First-principles data

r2SCAN meta-GGA run on Ba₂CaB₂S₆ (No. 12) finished: average on-site force constant of Ba = 52 N/m, average on-site force constant of Ca = 90 N/m, average on-site force constant of B = 290 N/m, average on-site force constant of S = 149 N/m
r2SCAN meta-GGA run on RbSr₄(BO₃)₃ (No. 40) finished: average on-site force constant of Rb = 54 N/m, average on-site force constant of Sr = 132 N/m, average on-site force constant of B = 598 N/m, average on-site force constant of O = 280 N/m
r2SCAN+rVV10 run on AgInSiSe₄ (No. 82) finished: average on-site force constant of Ag = 52 N/m, average on-site force constant of In = 140 N/m, average on-site force constant of Si = 240 N/m, average on-site force constant of Se = 134 N/m
r2SCAN+U run on ErFeO3 (Pnma) finished: average on-site force constant of Er = 228 N/m, average on-site force constant of Fe = 259 N/m, average on-site force constant of O = 186 N/m
r2SCAN meta-GGA run on Ba2(C3O3N3)(OCN) (P-1) finished: average on-site force constant of Ba = 89 N/m, average on-site force constant of C = 872 N/m, average on-site force constant of O = 389 N/m, average on-site force constant of N = 583 N/m
r2SCAN meta-GGA run on Gd₆WO₁₂ (No. 148) finished: average on-site force constant of Gd = 229 N/m, average on-site force constant of W = 518 N/m, average on-site force constant of O = 178 N/m
r2SCAN meta-GGA run on La₂ScGaO₆ (No. 14) finished: average on-site force constant of La = 182 N/m, average on-site force constant of Sc = 290 N/m, average on-site force constant of Ga = 257 N/m, average on-site force constant of O = 164 N/m
r2SCAN meta-GGA run on CaZn2Si2O7·H2O (Aea2) finished: average on-site force constant of Ca = 120 N/m, average on-site force constant of Zn = 193 N/m, average on-site force constant of H = 265 N/m, average on-site force constant of Si = 733 N/m, average on-site force constant of O = 338 N/m
r2SCAN meta-GGA run on BaRuOF4 (Pbcm) finished: average on-site force constant of Ba = 80 N/m, average on-site force constant of Ru = 619 N/m, average on-site force constant of O = 230 N/m, average on-site force constant of F = 114 N/m
r2SCAN meta-GGA run on Ca₂BiSbO₆ (No. 146) finished: average on-site force constant of Ca = 133 N/m, average on-site force constant of Bi = 196 N/m, average on-site force constant of Sb = 527 N/m, average on-site force constant of O = 161 N/m
r2SCAN+rVV10 run on Hg2CdTeSe2 (Cmc21) finished: average on-site force constant of Hg = 64 N/m, average on-site force constant of Cd = 81 N/m, average on-site force constant of Te = 105 N/m, average on-site force constant of Se = 108 N/m
r2SCAN+rVV10 run on BaSe2S (P-421m) finished: average on-site force constant of Ba = 60 N/m, average on-site force constant of Se = 102 N/m, average on-site force constant of S = 128 N/m